We ran r2SCAN molecular dynamics on the recoil ejection of H from the surface of hydroxylated α-phase Al2O3(0001) bearing 15.3 μ-OH per nm² (outermost H coordinated to 1 O of the surface, one run after a 5.321 eV kick straight out along the normal, lateral cell area 1.37 nm², 0 K) and found that its local moment μ_H (within atomic spheres, t = 1.87 fs) is 0.00 μ_B, its local moment μ_H (within atomic spheres, t = 4.96 fs) is 0.29 μ_B, its local moment μ_H (within atomic spheres, t = 10.49 fs) is 0.36 μ_B, its local moment μ_H (within atomic spheres, t = 17.9 fs) is 0.38 μ_B and its local moment μ_H (within atomic spheres, t = 26.05 fs) is 0.38 μ_B. We ran r2SCAN molecular dynamics on the recoil ejection of H from the surface of H-Si(100)(2×1) with one Si-H bond on each dimer atom (PKA: outermost H, H-Si bonds to the surface: 1, recoil energy 4.711 eV at polar angle 50° from the outward normal, random unblocked azimuth, 1.18 nm² cell, 0 K, single MD trajectory) and found that its local moment μ_H (within atomic spheres, t = 3.23 fs) is 0.00 μ_B, its local moment μ_H (within atomic spheres, t = 8.68 fs) is 0.33 μ_B, its local moment μ_H (within atomic spheres, t = 17.24 fs) is 0.36 μ_B, its local moment μ_H (within atomic spheres, t = 28.52 fs) is 0.38 μ_B, its local moment μ_H (within atomic spheres, t = 41.24 fs) is 0.38 μ_B and its local moment μ_H (within atomic spheres, t = 55.23 fs) is 0.38 μ_B.